We ran vdW-DF2 on neutral antisite Ga on the Zn sublattice (4-fold site) in tetragonal YZn$_{2}$Ga$_{2}$ (P4/nmm) (30-atom supercell) and found that its DOS within ~0.4 eV of E$_{F}$ is 0.257 states/eV per atom.

When an orthorhombic ScTi$_{3}$(001) slab (Cmcm) (9.3 Å thick) is calculated with r²SCAN+rVV10, the DOS within ~0.2 eV of E$_{F}$ is 1.429 states/eV per atom.

We ran LDA on trigonal CrTi$_{2}$MoN$_{4}$ (P3m1) (remark: doubtful: the average over energy may be far from the value at the Fermi level itself, and can even change the other way) and found that its DOS within ~0.2 eV of E$_{F}$ is 0.639 states/eV per atom.

When Y4CS3 (I4/mmm) is calculated with PBEsol, the calculated band gap is 0.00 eV.

We ran HISS on a monoclinic Sr$_{3}$Zn$_{2}$Sn$_{4}$(110) slab (C2/m) (8.7 Å thick) and found that its calculated band gap is 0.00 eV.

When Ta3TiC2Sn2 (P3m1) is calculated with r2SCAN, the unit cell dimension a is 3.239 Å, the cell parameter along the c axis is 13.64 Å, the volumetric mass density is 11.42 g/cm³, the average nearest-neighbour interatomic distance is 2.370 Å and the minimum distance between any two atoms is 2.151 Å.

When a rhombohedral Ag$_{3}$Cu$_{2}$Al$_{3}$(11$\bar{2}$0) slab (R3m) (4.2 Å thick) is calculated with HSE12s (remark: doubtful), the DOS within ~0.2 eV of E$_{F}$ is 0.315 states/eV per atom.

When monoclinic Ca$_{2}$W$_{2}$N$_{5}$ (C2/m) is calculated with r2SCAN, the DOS within ~0.2 eV of E$_{F}$ is 0.172 states/eV per atom.

When neutral antisite Zr on the Ti sublattice (site 1 of 3) in rhombohedral ZrTi$_{3}$NbN$_{5}$ (R3m) (40-atom host supercell, chemical potentials taken from the elemental phases) is calculated with PET-OMAD-S (machine-learned potential), the defect formation enthalpy ΔH$_{f}$ is 0.13 eV.

We ran r2SCAN on monoclinic Au$_{4}$Cu$_{2}$Zn$_{3}$ (C2/m) and found that its unit cell dimension a is 11.97 Å, its lattice parameter b is 3.773 Å, its cell parameter along the c axis is 6.295 Å, its volumetric mass density is 13.66 g/cm³, its average nearest-neighbour interatomic distance is 2.653 Å and its β (conventional cell) is 108.2 °.

We ran PBEsol on tetragonal Pd$_{8}$Zn$_{2}$Se (P4/mmm) and found that its DOS within ~0.4 eV of E$_{F}$ is 0.660 states/eV per atom.

When tetragonal Ru$_{7}$CuAl$_{6}$ (P4/mmm) is calculated with PBEsol, the stiffness matrix element C33 is 326.7 GPa, the stiffness matrix element C44 is 143.2 GPa and the Poisson's ratio (Voigt–Reuss–Hill average) is 0.285.

When the (110) surface of Cu2HfS3 (C2/m) (3.6 Å film) is calculated with r2SCAN, the valence band maximum below the vacuum level is 5.58 eV.

We ran PBEsol on an Al substitutional on B in cubic YB$_{6}$ (Pm$\bar{3}$m) (1-in-24 replacement) and found that its DOS within ~0.4 eV of E$_{F}$ is 0.139 states/eV per atom.

We ran HISS+SOC on an orthorhombic La$_{2}$SnSe$_{5}$(100) slab (Pbam) (4.0 Å thick) and found that its calculated band gap is 1.70 eV. Measurements on bulk La2SnSe5 (phase not stated) find an optical gap of 1.65 eV.

We ran MVS on a (001) film of Fe3Pt2 (about 9 Å thick ({100} on the underlying cubic axes), with Mn for the outermost Fe) and found that its net magnetic moment μ is 2.51 μ_B/atom.